The band of the C-C stretch of CH3 bonded to C (mixed with the rock of CH3 bonded to C; the 3rd highest in wavenumber of 3 such; 4 modes per cell) at the reacting site after the step Si-H* + Hf(NEt2)4 → Si-Hf(NEt2)3* + HNEt2 on Si(100)-(2×1), with one H on each dimer atom (1.2 nm² cell) was studied in PBEsol (remark: not checked against measurements; the product may have lower forms; rough, from few k-points), where its infrared intensity (per cell, summed over both in-plane directions) equals 35 km/mol.
Pt(CH3)2(CO)2 adsorbate on the Si-terminated (011) surface of PtSi (axis setting b < a < c) precovered with 15.8 Si atoms per nm² (simulation cell of 1.58 nm² in the surface plane) was studied in RPBE//rev-vdW-DF2 (remark: the same calculation in rev-vdW-DF2 missed its lab check on clean surfaces; the surface itself rearranges; it may split as it lands; the search may have missed a lower arrangement of the layer), where its change in adsorption energy from the clean surface (positive if weaker) equals 0.22 eV.
Pd_Al in 2H-AlN (charge 0, spin 3/2, about C3v symmetry, nucleus: N with 3 Al at 1.86 to 1.88 Å and 1 Pd at 2.08 Å, 2.08 Å from the atom with the most spin, mean of 4 alike) was studied in PBEsol on HSE06 geometries, where its isotropic ¹⁴N hyperfine coupling a equals 6.12 MHz, its axial ¹⁴N hyperfine coupling b (A∥ = a + 2b) equals 3.64 MHz, its quadrupole coupling eQVzz/h of ¹⁴N equals 2.23 MHz and its net spin on the atom (in its Voronoi cell) equals 0.320 electrons.
A nearest-neighbor P_Si–B_Ge pair in zinc-blende Si0.5Ge0.5 (an ordered alloy, charge 0, C3v symmetry, local vibrational mode: the 3rd highest of 5, 2-fold degenerate, in a phonon gap) was studied in HSE06 at r2SCAN's lattice (remark: its lab check passed, but had no case like this), where its harmonic wavenumber (64-site cell, one k-point) equals 335 cm-1.
a single titanium atom on the (111) face of palladium was studied in PBEsol, where its distance to the nearest Pd atom (at the easiest hop's saddle) equals 2.20 Å, its height above the clean surface's outermost atom (at the easiest hop's saddle) equals 1.49 Å, its Bader charge (at the easiest hop's saddle) equals 1.25 e and its magnitude of its Hirshfeld spin moment (at the easiest hop's saddle) equals 0.00 μB.
Within HSE06 on r2SCAN geometries, an O atom (bonded to 3 Ga; 2.81 Å from the defect) at interstitial H (charge -1; as a hydroxyl; nearest metals In at 2.4 Å, Ga at 2.6 Å, In at 2.8 Å, Ga at 3.1 Å and Ga at 3.3 Å) in a-In-Ga-O (cation ratio In:Ga = 1:1) (remark: such values missed their lab check; a learned potential made the glass; metals trap two of the electrons, and in HSE06 such forms are almost never as stable as charge +1) is found to have a quadrupole coupling C_Q of ¹⁷O of 3.80 MHz.
a regular Si-Si bond near the interface of SiO2 on Si(001) (model 2) (1.9 Å into the Si from interface 1, total charge 0, reaction: Si-Si + HCl → Si-Cl + H-Si) was studied in HSE06 (remark: one path at one site in one model; not checked against measurements), where its energy of the initial state relative to the neutral site alone and HCl in the gas equals 0.84 eV, its energy of the transition state relative to the neutral site alone and HCl in the gas equals 1.75 eV and its energy of the final state relative to the neutral site alone and HCl in the gas equals 0.24 eV.
Within harmonic transition-state theory on RPBE//rev-vdW-DF2, Ti(C6H6)2* splitting into Ti(C6H6)* and C6H6* on the (111) facet of C54-TiSi2, Si-terminated, with 3.9 N(CH3)2 per nm² preadsorbed (simulation cell of 1.82 nm² in the surface plane) (remark: the barrier may be too high, as the path starts above the reactants' lowest state; the layer rearranges into a higher form than its reference, and a lower one may exist; the search may have missed a lower arrangement of the layer; DFT didn't follow the whole path; may be too fast, as any rise to the separated fragments isn't counted; the reactant is unbound in this method, so this means little) is found to have a log10 of the forward rate constant in s⁻¹ (200 °C) of -27.5, a log10 of the forward rate constant in s⁻¹ (300 °C) of -20.8 and a log10 of the forward rate constant in s⁻¹ (400 °C) of -16.0.
Hf on Si's site next to interstitial Li in α-quartz SiO2 (P3221) (charge 0, spin 1/2, about C2 symmetry, nucleus: O with 2 Si at 1.62 to 1.63 Å, 3.49 Å from the atom with the most spin, mean of 2 alike) was studied in r2SCAN on HSE06 geometries (remark: this charge is never the stable one), where its quadrupole coupling eQVzz/h of ¹⁷O equals -5.24 MHz and its net spin on the atom (in its Voronoi cell) equals 0.012 electrons.
La on Hf's site next to W on Hf's site in monoclinic HfO2 (P21/c) (in its lowest form at each charge) was studied in r2SCAN (remark: the supercell may bias an open shell's anisotropy; not checked against measurements), where its lowest principal value of the elastic dipole (positive if it expands the crystal) (charge -1, Fermi level at the valence band top) equals 12.4 eV, its middle principal value of the elastic dipole (positive if it expands the crystal) (charge -1, Fermi level at the valence band top) equals 15.1 eV and its highest principal value of the elastic dipole (positive if it expands the crystal) (charge -1, Fermi level at the valence band top) equals 22.4 eV.
Within RPBE at r2SCAN's lattice, a nearest-neighbor Zr_La–N_O pair in hexagonal La2O3 (charge -2, at a 6-fold site of O, Cs symmetry, local vibrational mode: the only one, mainly a stretch of Zr-N) (remark: its lab check passed, but had no case like this) is found to have a harmonic wavenumber of 579 cm-1.
A fluorine interstitial defect complexed with a vanadium-on-silicon substitution in 4H-SiC (#186) (4H, quasi-cubic Si site, q = +1, S = 1/2, approx. C1 symmetry) was studied in HSE06, where its net spin on all the C atoms equals -0.01 electrons, its net spin on all the F atoms equals 0.02 electrons, its net spin on all the Si atoms equals 0.04 electrons and its net spin on all the V atoms equals 0.96 electrons.
a polar Pca2_1 HfO2(111) slab between the (0001) faces of two ruthenium electrodes shorted together (6 cation planes thick, hcp Ru strained to fit the film, abrupt single-domain model, polarization counted from cubic fluorite, with 1 O added for each outermost cation at its top interface, polarized toward the top interface) was studied in LDA on r2SCAN+rVV10 geometries (remark: not checked against measurements), where its shift of the top interface's electron barrier from the stoichiometric interface's equals 0.63 eV.
A Hf atom (bonded to 4 O at 2.02 to 2.22 Å and 1 Ti at 3.09 Å; 1.8 Å from the defect's centre; 2.5 Å into the monoclinic HfO2(001) from the electrode's outer plane) at an O vacancy (0.9 Å outside the electrode's outer plane) in a stack of monoclinic HfO2(001) between TiN(111) electrodes was studied in PBEsol ΔSCF on r2SCAN geometries (remark: atoms' shifts narrowly missed their lab check; one small model of the interface; the oxide's binding energies are probably too high), where its difference of the Hf 4f binding energy from that of gaseous HfF4 (the solid's counted from the Fermi level, and the gas's from the vacuum level) equals -9.22 eV.
Bi on Se's site in monoclinic As2Se3 (P21/c) (on the 4e site with 2 As neighbours at a mean 2.45 Å) was studied in r2SCAN+rVV10, where its distance from the Bi atom to its nearest neighbour, Se (charge +3) equals 2.81 Å, its displacement of the Bi atom from the lattice site (charge +3) equals 0.94 Å, its distance from the Bi atom to its nearest neighbour, As (charge +2) equals 2.83 Å, its displacement of the Bi atom from the lattice site (charge +2) equals 0.71 Å, its distance from the Bi atom to its nearest neighbour, As (charge +1) equals 2.83 Å and its displacement of the Bi atom from the lattice site (charge +1) equals 0.66 Å.
A C atom (bonded to 2 H, C and Ga; one of 2 alike) of intact adsorbed GaEt3 on clean (100) facet of the cubic polymorph of TaN (distorted structure) (surface coverage 0.65 nm⁻²) was studied in r2SCAN ΔSCF on r2SCAN+rVV10 geometries (remark: its lab check passed, but had no case like this; the thin slab distorts; the surface is metastable, as it has a lower form; the slab is probably too thin, so it may be 0.4 eV off; the hole is probably overscreened in this small cell), where its core-level C 1s binding energy (from the Fermi level, calibrated to one measured line) equals 284.75 eV.
Within optB88-vdW on rev-vdW-DF2 geometries, an ordered monolayer of the amine C10H6F17N (R-NH2 → RNH2*, R = 1H,1H,2H,2H-perfluorodecyl) on bare CoSi2(111), ending in a Si-Co-Si trilayer (grafting density 2.34 molecules/nm², 2 per simulation cell) (remark: this kind of calculation missed its lab check; such changes were mostly too negative; noisy by about 0.05 eV) is found to have a change in work function on coating of -1.49 eV.
Within r2SCAN, interstitial oxygen near the interface between amorphous Al2O3 and the underlying amorphous InGa3Zn2O8 (0.8 Å past interface 1 into the amorphous InGa3Zn2O8, for q = +1 bound to 1 O + 1 Zn, for q = -2 bound to 1 Al + 1 Ga + 1 Zn) (remark: one site in one model; includes a wider rearrangement of the stack; the defect moves or rebonds away from this site; not converged with the cell's size; its depth differs with its charge; the same calculation in HSE06 missed its lab check) is found to have an effective correlation energy U (charge -1) of -0.96 eV.
A nearest-neighbor Ti_Hf–Si_Hf pair in hafnon (HfSiO4) (charge -1, spin 1/2, about Cs symmetry, nucleus: O with 2 Si at 1.64 to 1.69 Å, 2.84 Å from the atom with the most spin) was studied in DD-PBE0 on HSE06 geometries, where its isotropic ¹⁷O hyperfine coupling a equals -9.01 MHz, its axial ¹⁷O hyperfine coupling b (A∥ = a + 2b) equals -2.63 MHz, its quadrupole coupling eQVzz/h of ¹⁷O equals -7.54 MHz and its net spin on the atom (in its Voronoi cell) equals 0.020 electrons.
Within ωB97X-D3(BJ), Cu(iPr-amd) + Cl → Cu(CH3CH(CH3)NC(CH2)NCH(CH3)CH3) + HCl in the gas phase (iPr-amd: N,N'-diisopropylacetamidinate) is found to have a Hirshfeld charge on the Cu in the first product of 0.37 e, a Cl-H distance (new bond in the second product) of 1.28 Å, a Cl-H Mayer bond order (new bond in the second product) of 0.99 and a Hirshfeld charge on the Cl in the second product of -0.13 e.
the reaction Co(acac)2(g) + 4 Zn(C2H5)2(g) → Co(s) + 4 Zn(g) + 2 CH3CCH(g) + 8 C2H4(g) + 4 CO(g) + 7 H2(g) (acac: acetylacetonate) was studied in RPBE//rev-vdW-DF2 (remark: this method missed its lab check, putting depositions too far uphill), where its electronic reaction energy equals 14.99 eV, its reaction free energy with each gas at 1 bar (200 °C) equals -0.16 eV, its reaction free energy with each gas at 1 bar (300 °C) equals -2.86 eV and its reaction free energy with each gas at 1 bar (400 °C) equals -5.54 eV.
Within r2SCAN, an O atom (bonded to 3 Ga; 3.37 Å from the defect) at interstitial H (charge -1; as a hydroxyl; nearest metals Ga at 2.4 Å, Zn at 2.7 Å, Ga at 2.7 Å, Ga at 3.0 Å and Zn at 3.1 Å) in amorphous Ga-Zn oxide (Ga:Zn = 2:1) (remark: such values missed their lab check; a learned potential made the glass; metals trap two of the electrons) is found to have a quadrupole coupling C_Q of ¹⁷O of 5.70 MHz and a field-gradient asymmetry η of 0.27.
Within r2SCAN, Hf0.5Zr0.5O2 with the monoclinic P21/c structure and dual cation substitution by Ca (3.12%) and Ta (6.25%) (zero stress, one Zr15Hf14Ta2CaO64 special quasirandom structure (SQS)) (remark: not checked against measurements) is found to have a shortest edge of the pseudocubic cell of 5.130 Å, a middle edge of the pseudocubic cell of 5.203 Å and a longest edge of the pseudocubic cell of 5.310 Å.
Within HSE06, V_C near the interface of SiO2 on the 4H polytype of SiC, (11-20) face (at a depth of 5.3 Å in the 4H-SiC from interface 1, site bound to 4 Si) (remark: one site in one model; this method missed its lab check) is found to have a vertical level above valence band of 4H-SiC (charge +1 to 0) of 2.30 eV, a relaxation energy after the vertical transition (charge +1 to 0) of 0.71 eV, a vertical level above valence band of 4H-SiC (charge 0 to +1) of 0.85 eV, a relaxation energy after the vertical transition (charge 0 to +1) of 0.74 eV and a mass-weighted displacement ΔQ between the charge states (+1/0) of 2.4 amu^½ Å.